DFT results

| Compound | Space group | Theory | Remark | Energy of mixing ΔE$_{mix}$ (reference states: ZrSnSSe$_{3}$ and ZrTiSSe$_{3}$, both in space group Cm) [meV per atom] |
|---|---|---|---|---|
| Zr$_{2}$TiSnS$_{2}$Se$_{6}$ | P1, no. 1 | LDA | doubtful: it includes the strain energy of another functional's geometry | 9.970 |